crystal, space group, method, result
orthorhombic PtCaAs₂, #63, PBEsol, density 7.776 g/cm³; mean distance to the nearest neighbour 2.621 Å; lattice constant a 4.280 Å; lattice constant b 16.46 Å; lattice constant c 4.668 Å; mean distance from the Ca site to its 15 nearest neighbours 3.330 Å
TaMoCo5Ni, P4/mmm, r2SCAN, density 11.32 g/cm³; mean distance to the nearest neighbour 2.518 Å; lattice constant a 3.605 Å; lattice constant c 7.115 Å; mean distance from the Mo site to its 12 nearest neighbours 2.522 Å